crystal	system	method	QTAIM charge of Sc [e]	Hirshfeld spin population of Sc, N↑ − N↓ [Bohr magnetons]	total spin moment M<sub>tot</sub> [Bohr magnetons]	nearest-neighbour Sc–W distance [Å]
Sc adatom on free-standing 1L 1H-WS<sub>2</sub> with a WS6 nanopore (one W and all six S bonded to it absent)	at the relaxed adatom position	r2SCAN+rVV10	1.56	0.02	1	3.12